Computed values

Task: estimate the r2SCAN result for an In atom (bonded to 5 O; 2.87 Å from the defect) at an O vacancy holding two H (charge 0; as two H on metals; the missing O was bonded to 2 In and 2 Ga; nearest metals Ga at 1.7 Å, Ga at 2.2 Å, In at 2.4 Å, In at 2.4 Å and Zn at 3.6 Å) in a-InGaZnO (In:Ga:Zn = 4:2:3) (remark: not checked against measurements; a learned potential made the glass; with the core hole its sign may differ).
Answer: initial-state In 1s binding-energy shift (relative to its element's mean in the defect-free film) -0.01 eV and initial-state In 1s binding-energy shift (relative to the same atom without the defect) 0.10 eV

Task: estimate the r2SCAN result for an In atom (with a share of the trapped electrons; neighbours O at 2.10, 2.18, 2.19 and 2.25 Å; nearest metal In at 2.83 Å; 3.87 Å from the defect) at interstitial H (charge -1; as a hydroxyl; nearest metals In at 2.6 Å, In at 2.7 Å, In at 2.8 Å, In at 2.8 Å and In at 3.1 Å) in amorphous In2O3 (remark: not checked against measurements; a learned potential made the glass; it may ionize in a larger cell; metals trap two of the electrons, and in HSE06 such forms are almost never as stable as charge +1; includes a lasting rearrangement of the glass; without the cell's charged background, about 0.2 eV higher per unit of positive charge; with the core hole its sign may differ).
Answer: initial-state In 1s binding-energy shift (relative to its element's mean in the defect-free film) 0.24 eV and initial-state In 1s binding-energy shift (relative to the same atom without the defect) 0.11 eV

Q: What does r2SCAN give for an In atom (bonded to 5 O; 3.86 Å from the defect) at interstitial H (charge -1; as H on metal; nearest metals In at 1.8 Å, In at 2.0 Å, In at 3.3 Å, Zn at 3.4 Å and Ga at 3.4 Å) in InGaZnO₄ in a low-density amorphous state at 5.53 g/cm³ (remark: not checked against measurements; a learned potential made the glass; usually not the lowest form at this charge; without the cell's charged background, about 0.2 eV higher per unit of positive charge; with the core hole its sign may differ)?
A: The initial-state In 1s binding-energy shift (relative to its element's mean in the defect-free film) is -0.13 eV and the initial-state In 1s binding-energy shift (relative to the same atom without the defect) is -0.11 eV.

Task: estimate the r2SCAN result for an In atom (bonded to 6 O; 3.52 Å from the defect) at an O vacancy holding one H (charge -1; as H on metal; the missing O was bonded to 1 Ga and 3 Zn; nearest metals Zn at 1.7 Å, Zn at 1.8 Å, Zn at 2.3 Å, Ga at 2.8 Å and In at 3.5 Å) in a-InGaZnO (In:Ga:Zn = 1:2:1) (remark: not checked against measurements; a learned potential made the glass; metals trap two of the electrons, and in HSE06 such forms are almost never as stable as charge +1; without the cell's charged background, about 0.2 eV higher per unit of positive charge; with the core hole its sign may differ).
Answer: initial-state In 1s binding-energy shift (relative to its element's mean in the defect-free film) -0.67 eV and initial-state In 1s binding-energy shift (relative to the same atom without the defect) -0.15 eV

Task: estimate the r2SCAN result for an In atom (bonded to 4 O; to 5 O without the defect; 1.93 Å from the defect) at an O vacancy (charge 0; the missing O was bonded to 3 In and 1 Zn; nearest metals In at 1.7 Å, In at 1.9 Å, Zn at 2.2 Å, In at 2.7 Å and In at 3.5 Å) in a-InGaZnO (In:Ga:Zn = 5:1:3) (remark: not checked against measurements; a learned potential made the glass; with the core hole its sign may differ).
Answer: initial-state In 1s binding-energy shift (relative to its element's mean in the defect-free film) 0.62 eV and initial-state In 1s binding-energy shift (relative to the same atom without the defect) 0.47 eV

Task: estimate the r2SCAN result for an In atom (bonded to 6 O; 3.48 Å from the defect) at an O vacancy holding two H (charge 0; as two H on metals; the missing O was bonded to 1 In and 2 Zn; nearest metals Zn at 2.2 Å, In at 2.2 Å, Zn at 2.4 Å, In at 2.9 Å and Zn at 3.2 Å) in amorphous In-Ga-Zn oxide (In:Ga:Zn = 2:1:3) (remark: not checked against measurements; a learned potential made the glass; with the core hole its sign may differ).
Answer: initial-state In 1s binding-energy shift (relative to its element's mean in the defect-free film) 0.09 eV and initial-state In 1s binding-energy shift (relative to the same atom without the defect) 0.09 eV

Q: What does r2SCAN give for an In atom (bonded to 6 O; 3.65 Å from the defect) at interstitial H (charge -1; as H on metal; nearest metals In at 1.9 Å, In at 1.9 Å, In at 3.1 Å, Zn at 3.1 Å and Zn at 3.2 Å) in amorphous In-Zn oxide (In:Zn = 1:2) (remark: not checked against measurements; a learned potential made the glass; usually not the lowest form at this charge; without the cell's charged background, about 0.2 eV higher per unit of positive charge; with the core hole its sign may differ)?
A: The initial-state In 1s binding-energy shift (relative to its element's mean in the defect-free film) is -0.22 eV and the initial-state In 1s binding-energy shift (relative to the same atom without the defect) is -0.38 eV.

Task: estimate the r2SCAN result for an In atom (bonded to 5 O; 3.69 Å from the defect) at an O vacancy (charge 0; the missing O was bonded to 3 In; nearest metals In at 1.7 Å, In at 2.0 Å, In at 2.1 Å, In at 3.7 Å and In at 3.7 Å) in amorphous In-Ga oxide (In:Ga = 3:1) (remark: not checked against measurements; a learned potential made the glass; the structure isn't a minimum in HSE06; it may ionize in a larger cell; with the core hole its sign may differ).
Answer: initial-state In 1s binding-energy shift (relative to its element's mean in the defect-free film) -0.10 eV and initial-state In 1s binding-energy shift (relative to the same atom without the defect) 0.12 eV

Task: estimate the r2SCAN result for an In atom (bonded to 6 O; 2.71 Å from the defect) at interstitial H (charge -1; as a hydroxyl; nearest metals Ga at 2.3 Å, In at 2.5 Å, In at 2.7 Å, In at 2.7 Å and In at 2.9 Å) in amorphous In-Ga oxide (In:Ga = 1:1) (remark: not checked against measurements; a learned potential made the glass; metals trap two of the electrons, and in HSE06 such forms are almost never as stable as charge +1; without the cell's charged background, about 0.2 eV higher per unit of positive charge; with the core hole its sign may differ).
Answer: initial-state In 1s binding-energy shift (relative to its element's mean in the defect-free film) -0.38 eV and initial-state In 1s binding-energy shift (relative to the same atom without the defect) 0.05 eV

Task: estimate the r2SCAN result for an In atom (bonded to 6 O; 3.41 Å from the defect) at an O vacancy (charge 0; the missing O was bonded to 3 In and 1 Zn; nearest metals Zn at 1.5 Å, In at 2.0 Å, In at 2.4 Å, In at 2.7 Å and In at 3.4 Å) in a-InGaZnO (In:Ga:Zn = 3:1:2) (remark: not checked against measurements; a learned potential made the glass; includes a lasting rearrangement of the glass; with the core hole its sign may differ).
Answer: initial-state In 1s binding-energy shift (relative to its element's mean in the defect-free film) -0.17 eV and initial-state In 1s binding-energy shift (relative to the same atom without the defect) -0.06 eV

Q: What does r2SCAN give for an In atom (bonded to 5 O; to 6 O without the defect; 2.47 Å from the defect) at an O vacancy holding one H (charge +1; as H on metal; the missing O was bonded to 2 In, 1 Ga and 1 Zn; nearest metals Ga at 1.9 Å, In at 2.4 Å, In at 2.5 Å, Zn at 2.6 Å and In at 3.4 Å) in amorphous In-Ga-Zn oxide (In:Ga:Zn = 3:1:1) (remark: not checked against measurements; a learned potential made the glass; without the cell's charged background, about 0.2 eV higher per unit of positive charge; with the core hole its sign may differ)?
A: The initial-state In 1s binding-energy shift (relative to its element's mean in the defect-free film) is -0.28 eV and the initial-state In 1s binding-energy shift (relative to the same atom without the defect) is 0.04 eV.

Task: estimate the r2SCAN result for an In atom (neighbours O at 2.05, 2.11, 2.19, 2.21, 2.27 and 2.39 Å; nearest metal Ga at 2.99 Å) in amorphous In-Ga-Zn oxide (In:Ga:Zn = 1:3:2) (defect-free, quenched sample 2) (remark: not checked against measurements; a learned potential made the glass).
Answer: initial-state In 1s binding-energy shift (relative to its element's mean in the defect-free film) -0.31 eV

Task: estimate the r2SCAN result for an In atom (bonded to 5 O; 3.45 Å from the defect) at interstitial H (charge -1; as H on metal; nearest metals In at 1.8 Å, Ga at 2.4 Å, In at 2.6 Å, In at 3.2 Å and Zn at 3.4 Å) in a-InGaZnO (In:Ga:Zn = 2:1:1) (remark: not checked against measurements; a learned potential made the glass; usually not the lowest form at this charge; includes a lasting rearrangement of the glass; without the cell's charged background, about 0.2 eV higher per unit of positive charge; with the core hole its sign may differ).
Answer: initial-state In 1s binding-energy shift (relative to its element's mean in the defect-free film) -0.28 eV and initial-state In 1s binding-energy shift (relative to the same atom without the defect) -0.07 eV

Task: estimate the r2SCAN result for an In atom (bonded to 5 O; to 6 O without the defect; 2.41 Å from the defect) at an O vacancy holding two H (charge +2; as one H on metal and a hydroxyl; the missing O was bonded to 3 In and 1 Zn; nearest metals Zn at 1.9 Å, In at 2.1 Å, In at 2.2 Å, In at 2.4 Å and In at 3.6 Å) in amorphous In-Ga-Zn oxide (In:Ga:Zn = 4:1:1) (remark: not checked against measurements; a learned potential made the glass; without the cell's charged background, about 0.2 eV higher per unit of positive charge; with the core hole its sign may differ).
Answer: initial-state In 1s binding-energy shift (relative to its element's mean in the defect-free film) 0.57 eV and initial-state In 1s binding-energy shift (relative to the same atom without the defect) 0.43 eV

Q: What does r2SCAN give for an In atom (neighbours O at 2.06, 2.10, 2.31 and 2.32 Å; H at 1.72 Å; nearest metal Zn at 3.08 Å; 1.72 Å from the defect) at an O vacancy holding one H (charge +1; as H on metal; the missing O was bonded to 2 In and 2 Zn; nearest metals In at 1.9 Å, Zn at 2.5 Å, In at 2.6 Å, Zn at 3.0 Å and Zn at 3.4 Å) in a-InGaZnO (In:Ga:Zn = 1:1:2) (remark: not checked against measurements; a learned potential made the glass; without the cell's charged background, about 0.2 eV higher per unit of positive charge; with the core hole its sign may differ)?
A: The initial-state In 1s binding-energy shift (relative to its element's mean in the defect-free film) is 0.40 eV and the initial-state In 1s binding-energy shift (relative to the same atom without the defect) is 0.14 eV.

Q: What does r2SCAN give for an In atom (bonded to 5 O; to 6 O without the defect; 2.41 Å from the defect) at an O vacancy (charge +2; the missing O was bonded to 3 In and 2 Zn; nearest metals In at 2.0 Å, In at 2.4 Å, Zn at 2.5 Å, Zn at 2.7 Å and In at 2.7 Å) in amorphous In-Zn-O with In:Zn = 1:1 (remark: not checked against measurements; a learned potential made the glass; without the cell's charged background, about 0.2 eV higher per unit of positive charge; with the core hole its sign may differ)?
A: The initial-state In 1s binding-energy shift (relative to its element's mean in the defect-free film) is -0.21 eV and the initial-state In 1s binding-energy shift (relative to the same atom without the defect) is 0.06 eV.

Task: estimate the r2SCAN result for an In atom (bonded to 6 O; 2.50 Å from the defect) at interstitial H (charge -1; as a hydroxyl; nearest metals Ga at 2.5 Å, In at 2.5 Å, Ga at 2.5 Å, Ga at 2.8 Å and In at 2.9 Å) in amorphous In-Ga-O with In:Ga = 1:5 (remark: not checked against measurements; a learned potential made the glass; metals trap two of the electrons, and in HSE06 such forms are almost never as stable as charge +1; without the cell's charged background, about 0.2 eV higher per unit of positive charge; with the core hole its sign may differ).
Answer: initial-state In 1s binding-energy shift (relative to its element's mean in the defect-free film) 0.03 eV and initial-state In 1s binding-energy shift (relative to the same atom without the defect) -0.03 eV

Task: estimate the r2SCAN result for an In atom (bonded to 6 O; 3.01 Å from the defect) at an O vacancy holding one H (charge -1; as H on metal; the missing O was bonded to 3 In; nearest metals In at 1.5 Å, In at 2.1 Å, In at 2.4 Å, Zn at 2.4 Å and In at 3.6 Å) in amorphous In-Zn oxide (In:Zn = 2:1) (remark: not checked against measurements; a learned potential made the glass; it may ionize in a larger cell; metals trap two of the electrons, and in HSE06 such forms are almost never as stable as charge +1; includes a lasting rearrangement of the glass; without the cell's charged background, about 0.2 eV higher per unit of positive charge; with the core hole its sign may differ).
Answer: initial-state In 1s binding-energy shift (relative to its element's mean in the defect-free film) -0.28 eV and initial-state In 1s binding-energy shift (relative to the same atom without the defect) -0.10 eV

Q: What does r2SCAN give for an In atom (bonded to 5 O; to 6 O without the defect; 2.37 Å from the defect) at an O vacancy holding one H (charge +1; as H on metal; the missing O was bonded to 3 In and 1 Ga; nearest metals Ga at 1.9 Å, In at 2.2 Å, In at 2.4 Å, In at 2.5 Å and Ga at 3.4 Å) in amorphous In-Ga-Zn oxide (In:Ga:Zn = 2:1:2) (remark: not checked against measurements; a learned potential made the glass; without the cell's charged background, about 0.2 eV higher per unit of positive charge; with the core hole its sign may differ)?
A: The initial-state In 1s binding-energy shift (relative to its element's mean in the defect-free film) is -0.03 eV and the initial-state In 1s binding-energy shift (relative to the same atom without the defect) is 0.48 eV.

Q: What does r2SCAN give for an In atom (bonded to 5 O; 3.67 Å from the defect) at an O vacancy (charge +2; the missing O was bonded to 1 In and 3 Zn; nearest metals Zn at 2.0 Å, Zn at 2.3 Å, In at 2.6 Å, Zn at 2.7 Å and Zn at 3.3 Å) in amorphous In-Zn-O with In:Zn = 1:3 (remark: not checked against measurements; a learned potential made the glass; without the cell's charged background, about 0.2 eV higher per unit of positive charge; with the core hole its sign may differ)?
A: The initial-state In 1s binding-energy shift (relative to its element's mean in the defect-free film) is 0.15 eV and the initial-state In 1s binding-energy shift (relative to the same atom without the defect) is 0.09 eV.

Task: estimate the r2SCAN result for an In atom (bonded to 5 O; 2.57 Å from the defect) at interstitial H (charge +1; as a hydroxyl; nearest metals Ga at 2.4 Å, In at 2.6 Å, In at 2.6 Å, Zn at 2.7 Å and Zn at 2.9 Å) in a-InGaZnO (In:Ga:Zn = 1:3:6) (remark: not checked against measurements; a learned potential made the glass; without the cell's charged background, about 0.2 eV higher per unit of positive charge; with the core hole its sign may differ).
Answer: initial-state In 1s binding-energy shift (relative to its element's mean in the defect-free film) 0.19 eV and initial-state In 1s binding-energy shift (relative to the same atom without the defect) 0.41 eV

Q: What does r2SCAN give for an In atom (neighbours O at 2.12, 2.13, 2.18, 2.20 and 2.34 Å; H at 1.86 Å; nearest metal In at 3.04 Å; 1.86 Å from the defect) at interstitial H (charge -1; as H on metal; nearest metals In at 1.9 Å, In at 2.0 Å, Ga at 2.6 Å, Ga at 3.1 Å and In at 3.1 Å) in amorphous In-Ga-Zn oxide (In:Ga:Zn = 2:2:1) (remark: not checked against measurements; a learned potential made the glass; usually not the lowest form at this charge; without the cell's charged background, about 0.2 eV higher per unit of positive charge; with the core hole its sign may differ)?
A: The initial-state In 1s binding-energy shift (relative to its element's mean in the defect-free film) is -0.09 eV and the initial-state In 1s binding-energy shift (relative to the same atom without the defect) is -0.04 eV.

Q: What does r2SCAN give for an In atom (neighbours O at 2.11, 2.17, 2.23 and 2.30 Å; H at 1.74 Å; nearest metal Zn at 3.05 Å; 1.74 Å from the defect) at an O vacancy holding two H (charge 0; as two H on metals; the missing O was bonded to 3 In; nearest metals In at 2.0 Å, In at 2.3 Å, In at 2.8 Å, Zn at 3.5 Å and Zn at 3.6 Å) in amorphous In-Zn-O with In:Zn = 1:5 (remark: not checked against measurements; a learned potential made the glass; with the core hole its sign may differ)?
A: The initial-state In 1s binding-energy shift (relative to its element's mean in the defect-free film) is 0.28 eV and the initial-state In 1s binding-energy shift (relative to the same atom without the defect) is 0.02 eV.

Q: What does r2SCAN give for an In atom (bonded to 6 O; to 7 O without the defect; 2.31 Å from the defect) at an O vacancy (charge +2; the missing O was bonded to 3 In and 1 Zn; nearest metals Zn at 2.1 Å, In at 2.2 Å, In at 2.3 Å, In at 2.3 Å and Ga at 3.4 Å) in a-InGaZnO (In:Ga:Zn = 10:1:1) (remark: not checked against measurements; a learned potential made the glass; without the cell's charged background, about 0.2 eV higher per unit of positive charge; with the core hole its sign may differ)?
A: The initial-state In 1s binding-energy shift (relative to its element's mean in the defect-free film) is -0.27 eV and the initial-state In 1s binding-energy shift (relative to the same atom without the defect) is -0.32 eV.